Simulation summary

When an H atom (neighbours Zn at 1.68 Å (which has 3 O), Zn at 1.74 Å (4 O), In at 1.95 Å (3 O); nearest O at 2.49 and 2.65 Å) at an O vacancy with two H 4.1 and 4.2 Å away (charge 0; as two H on metals; the missing O was bonded to 4 In; the metals nearest to the vacant site are In at 2.3 Å, In at 2.6 Å, In at 2.6 Å, In at 2.8 Å and Zn at 3.0 Å) in amorphous In-Zn mixed oxide with a molar In-to-Zn ratio of 1:2 is calculated with DFT (r2SCAN) (remark: such values missed their lab check, which had only other elements; a learned potential made the glass), the ²H quadrupolar coupling constant (C_Q) is -0.055 MHz and the asymmetry η_Q of the quadrupole coupling tensor is 0.23.

When an H atom (of a hydroxyl; nearest O at 0.988 and 1.70 Å; its O has Ga at 1.90 Å (which has 3 O), Zn at 1.95 Å (4 O)) at interstitial H (charge -1; as a hydroxyl; nearest metals Ga at 2.3 Å, Zn at 2.5 Å, Ga at 2.7 Å, Zn at 2.8 Å and Ga at 2.9 Å) in amorphous Ga-Zn oxide (Ga:Zn = 2:1) is calculated with DFT (r2SCAN) (remark: such values missed their lab check, which had only other elements; a learned potential made the glass; metals trap two of the electrons), the ²H quadrupolar coupling constant (C_Q) is 0.219 MHz and the asymmetry η_Q of the quadrupole coupling tensor is 0.09.